Calculated properties

crystal & case & functional & remark & piezoelectric strain constant d33 [pm/V] & piezoelectric strain constant d31 [pm/V] & piezoelectric strain constant d32 [pm/V] & piezoelectric strain constant d15 [pm/V] & piezoelectric strain constant d24 [pm/V] & effective piezoelectric coefficient d33,f of a clamped film along c [pm/V] \\
\hline
polar orthorhombic Hf0.5Zr0.5O2 doped with 6.25% Al (cation-site basis) with both compensating (1.56%) and uncompensated (1.56%) vacancies on the O sites & zero stress, single Hf15Zr15Al2O62 SQS, single domain, axis 1 ∥ long axis, axis 3 ∥ P (fluorite reference) & HSE & not checked against measurements & -1.6 & -5.1 & -1.4 & -7.1 & 10.3 & -3.21 \\
yttrium- and cerium-doped Pca2_1 ZrO2 with the two dopants on 6.25% and 3.12% of the cation sites respectively and 1.56% of the O sites vacant for charge compensation & zero stress, single Zr29Y2CeO63 SQS, single domain, axis 1 ∥ long axis, axis 3 ∥ P (fluorite reference) & r2SCAN+rVV10 & not checked against measurements & -2.5 & -1.0 & -3.6 & -1.6 & 9.2 & -4.03 \\